Simulation summary

| Crystal | Space group | Theory | Remark | Result |
|---|---|---|---|---|
| GaO₆V₂ | Cm | r2SCAN+U | has imaginary modes | most imaginary phonon frequency -101 cm-1; highest phonon frequency 1051 cm-1; highest longitudinal phonon frequency at gamma 1051 cm-1 |
| BaO₆RuTi | P312 | r2SCAN | has imaginary modes | most imaginary phonon frequency -123 cm-1; highest phonon frequency 721 cm-1 |
| Ag4HfSe4 | I-42m | r2SCAN+rVV10 | has imaginary modes | most imaginary phonon frequency -14 cm-1; highest phonon frequency 251 cm-1; highest longitudinal phonon frequency at gamma 251 cm-1 |
| Ba2LaUO6 | I4/m | r2SCAN+U | has imaginary modes | most imaginary phonon frequency -89 cm-1; highest phonon frequency 720 cm-1 |
| FeO₈RbSe₂ | P321 | r2SCAN+U | has imaginary modes | most imaginary phonon frequency -64 cm-1; highest phonon frequency 970 cm-1 |
| BiLaOSe₂ | P4/nmm | r2SCAN+rVV10 | has imaginary modes | most imaginary phonon frequency -21 cm-1; highest phonon frequency 526 cm-1; highest longitudinal phonon frequency at gamma 526 cm-1 |
| OPd₂Zr₄ | Fd3̄m | r2SCAN | has imaginary modes | most imaginary phonon frequency -69 cm-1; highest phonon frequency 372 cm-1 |
| F₆PaRb | Cmme | r2SCAN+rVV10 | has imaginary modes | most imaginary phonon frequency -88 cm-1; highest phonon frequency 580 cm-1; highest longitudinal phonon frequency at gamma 580 cm-1 |
| vanadium(V) fluoride | Pnma | r2SCAN+rVV10 | has imaginary modes | most imaginary phonon frequency -42 cm-1; highest phonon frequency 848 cm-1; highest longitudinal phonon frequency at gamma 848 cm-1 |
| κ-aluminum trifluoride | - | r2SCAN | has imaginary modes | most imaginary phonon frequency -58 cm-1; highest phonon frequency 811 cm-1; highest longitudinal phonon frequency at gamma 811 cm-1 |
| In₇Te | Fm3̄m | r2SCAN | has imaginary modes | most imaginary phonon frequency -24 cm-1; highest phonon frequency 105 cm-1 |
| Ba2La2MgTi3O12 | R-3m | r2SCAN | has imaginary modes | most imaginary phonon frequency -171 cm-1; highest phonon frequency 796 cm-1 |
| PtOF2 | Pca21 | r2SCAN+rVV10 | has imaginary modes | most imaginary phonon frequency -10 cm-1; highest phonon frequency 717 cm-1; highest longitudinal phonon frequency at gamma 717 cm-1 |
| thallium(I) nitrite | P3₁21 | r2SCAN | has imaginary modes | most imaginary phonon frequency -13 cm-1; highest phonon frequency 1327 cm-1 |
| SrBi2O4 | R-3m | r2SCAN+rVV10 | has imaginary modes | most imaginary phonon frequency -67 cm-1; highest phonon frequency 697 cm-1 |
| BaCaMgO₈Si₂Sr | P3m1 | r2SCAN | has imaginary modes | most imaginary phonon frequency -136 cm-1; highest phonon frequency 1088 cm-1; highest longitudinal phonon frequency at gamma 1087 cm-1 |